TS2 of H$_{2}$O$_{2}$-mediated oxidation of the In-P bond in the InCl$_{2}$(H$_{2}$O)-PH$_{2}$ cluster (InP model) in aqueous solution, 3 further explicit waters, etchant at 1 mol/L, multistep oxidation; at this point: In-O forms and H transfer by ωB97M-V/SMD//B3LYP-D4 => Wiberg bond order (WBO) of the forming indium–oxygen bond 0.18